Calculated properties

AlBi7Pd16 in #107 by r²SCAN -> volume per atom 18.2 Å^3/atom
Be3WN4 in P63mc by r2SCAN+rVV10 -> volume per atom 8.9 Å^3/atom
ScCoGe in Pnma by r²SCAN -> bulk modulus B_0 116 GPa
O2PTh2 in #164 by r²SCAN -> maximum atomic magnetic moment μ_max 0.08 μ_B, μ_0M 0.09 T, absolute DOS spin polarization at E_F 12 %